Computed values

orthorhombic Br3ClCs2Pd (Amm2); vdW-DF3-opt1; atomic volume 38.2 Å³ per atom
tetragonal BCo2SiY (I4mm); DFT-PBEsol; ΔEf -0.71 eV per atom
orthorhombic CN2Nb2W (Amm2), [010], [001] shear strain component = +1.5%; rev-vdW-DF2; mean density of states in a window of roughly ±0.2 eV centred on EF 0.181 states/eV per atom
tetragonal AlPS4 (I-4), under biaxial strain of -2% in the (001) plane; M11; theoretical Eg^dir 8.510 eV
orthorhombic Si6TaTiW (Fmm2); DFT (r2SCAN); electron-phonon mass enhancement parameter λ 0.313; mean free path le of conduction electrons at 300 K 9.761 nm
tetragonal Ca4CuZn (P4/mmm), in the unit cell of Ca4AuZn; hybrid DFT (HSE06); mean density of states in a window of roughly ±0.2 eV centred on EF 0.756 states/eV per atom
tetragonal AgCsMgTe2 (I-4m2), +3% uniaxial deformation along [100], cell otherwise fixed; r2SCAN+rVV10; E_strain 4.603 meV atom⁻¹; uniaxial tensile stress (negative in compression) 1.484 GPa
triclinic ClHHg (P1); r2SCAN+D3(BJ); hole eff. mass (directional harmonic avg.) 2.151 m0; G_VRH 4.24 GPa; VRH-averaged elastic modulus E 10.81 GPa; Poisson's ratio (Voigt–Reuss–Hill average) 0.276; longitudinal wave velocity of the polycrystalline aggregate 1.547 km/s